With r2SCAN meta-GGA, we obtain for F at the Σ = 5 (210)[001] symmetric tilt grain boundary in bcc Mo (substituting for Mo, 1.13 solute atoms per nm²) a shortest F-Mo distance of 2.22 Å, a Bader charge of the F solute of -0.82 e and an expansion normal to the boundary, relative to the clean one of -0.06 Å.